Calculated properties

According to r2SCAN+rVV10, an O atom (bonded to C and Si, and to Ru of the surface; one of 2 alike) of intact adsorbed (3-aminopropyl)triethoxysilane on (2×2)-O_hcp/Ru(0001) at θ_O = 0.25 (adsorbate coverage of 0.57 per nm²) has a bond length d(O-C) of 1.44 Å, a bond length d(O-Si) of 1.65 Å, an O–Ru bond length to the surface of 2.51 Å and a height above the topmost non-hydrogen atom of the adsorbate-free surface of 1.4 Å. According to optB88-vdW//rev-vdW-DF2, adsorbed HCOO on the rhodium (211) surface already bearing 1.7 methylcyclopentadienyl groups per square nanometer (surface cell area 1.78 nm²) (remark: the same calculation in rev-vdW-DF2 missed its lab check on clean surfaces; the layer has a lower arrangement that the search missed; the clean surface's cell may differ in width) has a change in adsorption energy relative to the clean surface (positive = weaker binding) of -0.16 eV. At the r2SCAN+rVV10 level, the reaction O-H* + CrO2Cl2 → O-CrO2Cl* + HCl (first ligand exchange) on α-cristobalite SiO₂(101) terminated by 4.9 non-geminal single silanol groups per nm² (1.63 nm² surface cell) shows a TS distance between the H and Cl atoms that become bonded of 1.80 Å, a TS distance between the Cr and O atoms that become bonded of 1.90 Å, a TS bond length of the O–H bond that is cleaved of 1.05 Å, a TS bond length of the Cr–Cl bond that is cleaved of 2.86 Å and a lower bound on the size of the imaginary frequency along the reaction coordinate at the TS of 75 1/cm. At the RPBE on rescaled rev-vdW-DF2 geometries level, Zn substituting for one N atom 2.4 Å below the N-terminated (10-11) surface of TaN in the ε phase (remark: the same calculation in rev-vdW-DF2 missed its lab check on pure metals) shows an E_f(Zn_N) with μ_Zn from bulk Zn and μ_N = E(NH₃, g) − 3/2 E(H₂) of 5.95 eV and an energy change on moving the impurity to this site from an equivalent site 4.8 Å below the surface of -0.88 eV. According to HISS + transition-state theory with r2SCAN prefactors, interstitial H in amorphous In-Ga-Zn oxide (In:Ga:Zn = 10:1:1) (177-atom sample no. 1) (remark: a learned potential made the glass; the activation energy is too high, to judge by measurements) has a log10 diffusion coefficient (cm²/s) of the defect with charge +1 at T = 100 °C of -23.6, a log10 diffusion coefficient (cm²/s) of the defect with charge +1 at T = 200 °C of -18.9, a log10 diffusion coefficient (cm²/s) of the defect with charge +1 at T = 300 °C of -15.8 and a log10 diffusion coefficient (cm²/s) of the defect with charge +1 at T = 400 °C of -13.6. According to r2SCAN on HSE06 geometries, Ca_Hf-Ti_Hf in monoclinic hafnium oxide (charge -1, spin 1/2, about C1 symmetry, nucleus: O with 3 Hf at 2.05 to 2.13 Å, 2.73 Å from the atom with the most spin) (remark: this charge is never the stable one; the sign means little, as η is near 1) has a ¹⁷O C_Q of 0.52 MHz. According to r2SCAN meta-GGA, a Zn atom (bonded to 5 O at 1.94 to 2.43 Å) in amorphous ternary oxide containing indium and zinc in a mole ratio of 1 to 3 (quenched, defect-free, sample ID 7) (remark: such values missed their lab check; a learned potential made the glass) has a zinc-67 quadrupolar coupling C_Q of 27.2 MHz and a quadrupolar asymmetry parameter η_Q of 0.65. At the HSE06 on r2SCAN geometries level, GaN (P63mc) with Sc on 6.25% of the Ga sites (2.7×10²¹ cm⁻³) (periodic array of neutral dopants, at the undoped r2SCAN lattice, no spin-orbit coupling) (remark: not checked against measurements) shows an impurity scattering potential for electrons (rms matrix element times cell volume) at q = 0.61 Å⁻¹ and 1.21 eV from the conduction band edge of 7 eV Å³. According to r2SCAN+rVV10 with HSE06 band edges, the point defect Clᵢ in GaAlSb₂ [P-4m2, no. 115] (ordered compound, μ_i set to the pure elements) (remark: a lower state may be missing; not checked against measurements) has a formation energy with the Fermi level at midgap of 0.38 eV and a most stable charge state with the Fermi level at midgap of -1 e. According to r2SCAN+rVV10//rev-vdW-DF2, CH3NCH2 adsorbed on Al-terminated Al3Ta(110) precovered with 8.6 O per nm² (1.4 nm² cell) (remark: the same calculation in rev-vdW-DF2 missed its lab check on clean surfaces; the surface itself rearranges; the layer has a lower arrangement that the search missed; the search may have missed a lower arrangement of the layer) has an adsorption energy (negative values indicate binding) of -2.19 eV. At the r2SCAN ΔSCF on HSE06 geometries level, a Hf atom (bonded to 7 O at 2.06 to 2.23 Å; bonded to the added O; 2.3 Å into the amorphous HfO2 from the interface) at a Si dangling bond (backed by three Si) with added O (charge -1; 0.1 Å into the amorphous HfO2 from the interface) in a stack of HfO₂/Si(001) (remark: atoms' shifts narrowly missed their lab check; one small model of the interface; the frozen core made Hf's shifts 21% too large in test molecules) shows a Hf 4f CLS vs. mean BE inside defect-free a-HfO₂ of -0.42 eV. According to r2SCAN meta-GGA, Y on Zr's site next to a vacancy of O in monoclinic ZrO2 [P21/c] (charge +1, on the O site with 3 Zr at 2.05 to 2.16 Å, atom: O with 2 Zr at 2.00 to 2.11 Å and 1 Y at 2.24 Å, 2.2 Å from the defect) has a net Bader charge on O in the ground state of -1.32 e and a defect-induced change in the Bader charge on oxygen of -0.02 e. According to HISS, Cu_Ga-Hᵢ in cubic gallium arsenide (net magnetization 1 μB (q = 0), 0 μB (q = -1)) (remark: this method missed its lab check) has an acceptor ionization energy (0/-) of 0.23 eV and a trap depth E_c − E_t (0/-) of 1.49 eV. According to r2SCAN meta-GGA, O interstitial near the o-Hf₀.₅Zr₀.₅O₂(100)/a-SiO₂ interface (0.8 Å past interface 2 into the amorphous SiO₂, for q = +2 bound to 1 O + 1 Si, for q = -2 bound to 1 Hf + 2 Si) (remark: one site in one model; a metastable level in HSE06; not converged with the cell's size; the same calculation in HSE06 missed its lab check) has a (-1/-2) charge transition level above the VBM of orthorhombic Hf₀.₅Zr₀.₅O₂ of 1.62 eV. According to r2SCAN meta-GGA, B_Ga-Nᵢ in wurtzite gallium nitride [P6₃mc, no. 186] (charge 0, Cs symmetry, local vibrational mode: the 8th highest of 10, in a phonon gap) (remark: its lab check passed, but had no case like this) has a harmonic ¹⁴N → ¹⁵N isotope shift for the defect N atom of -0.5 1/cm, a Δω_harm (¹¹B→¹⁰B at defect B) of 2.7 1/cm and a harmonic mode shift Δν on ¹⁵N labelling of one ¹⁴N site 1.36 Å away from the defect N of -7.1 1/cm. At the r2SCAN+rVV10 level, SiH2(NEt2)2 adsorbed on Si(111), with one Cl on each top Si atom (coverage 0.65 per nm², intact) (remark: not checked against measurements; the gap nearly closes, so it's sensitive to the cell and method) shows an E_ads (negative for stable adsorption) of -0.56 eV. At the r2SCAN meta-GGA level, V_C-Hᵢ in diamond (carbon) (net magnetization 2 μB (q = -1), 1 μB (q = -2)) shows a mass-weighted lattice relaxation ΔQ between the -1 and -2 charge states of 0.40 amu^½ Å and a maximum displacement of any atom between the q = -1 and q = -2 geometries of 0.12 Å. At the r2SCAN ΔSCF level, a Zn atom (neighbours O at 1.96, 1.97, 2.00 and 2.04 Å; nearest metal Zn at 2.68 Å) in amorphous multicomponent oxide with In, Ga and Zn cations in a mole ratio of 1:3:6 (quenched, defect-free, sample ID 6) (remark: not checked against measurements; a learned potential made the glass) shows a Zn 2p core-level binding energy shift relative to the Zn average in the defect-free film of 0.00 eV. According to RPBE//rev-vdW-DF2, the reaction Ti(CH3)2Cp2* + H* → Ti(CH3)Cp2* + CH4* on Si-terminated TiSi(210) (axes b < c < a) (remark: this method puts whole depositions too far uphill) has a ΔE of reaction with adsorbates at infinite separation of -0.65 eV. At the ωB97M-V//ωB97X-D3(BJ) level, gaseous Mo(CO)5(py) (name: pentacarbonyl(pyridine)molybdenum) shows an energy of the optimised cation relative to the vertically ionised molecule of -0.33 eV and an E(anion, optimized) − E(anion, neutral geometry) of -0.15 eV. At the HSE06//r2SCAN+rVV10 level, the reaction O(surface) + 1/2 S2(g) → S(surface) + 1/2 O2(g) on initially bare rutile GeO2(110), after replacing 0.9 O per nm² by S (1.07 nm² surface cell) (remark: not checked against measurements; sensitive to the slab's thickness) shows an average ΔE of reaction over the coverage range from zero to the present coverage of 1.63 eV. At the r2SCAN-D4/SMD//B3LYP-D4 level, OH⁻ attack on the Si-C bond of SiH-CH₂ at one corner of cage Si₄(CH₂)₆, the remaining corners capped with H, in water (cluster model of SiC) (microsolvated by 3 extra waters, 1 mol/L etchant, direct reaction without forming an adduct, not the most favorable path found) (remark: this method missed its lab check) shows an activation free energy at 25 °C (largest rise from the reactants or any earlier minimum) of 136.4 kJ/mol. According to LAK with a full core hole on r2SCAN geometries, the mean spectrum of 8 random O atoms in amorphous ternary oxide containing indium and zinc in a mole ratio of 2 to 1 (pristine, quenched model 2, 1 eV broadening, energies calibrated against the measured ZnO peak) (remark: such values missed their lab check; a learned potential made the glass) has an onset energy of the oxygen K-edge NEXAFS spectrum at the 0.25 Mb level of 531.39 eV, a center of gravity of the O K-edge absorption from 528 to 548 eV of 538.38 eV, a 1st peak energy in O K-XANES (of 2 peaks) of 533.2 eV and an E_peak (O K-edge XAS, 2nd of 2 peaks) of 537.2 eV. At the r2SCAN meta-GGA level, the point defect Clᵢ in gold [Fm-3m, no. 225] (another low-energy configuration, Cl with 6 neighboring Au, 2.06 Å from the closest Au site of the perfect crystal) shows a shortest Cl-Au interatomic distance of 2.55 Å.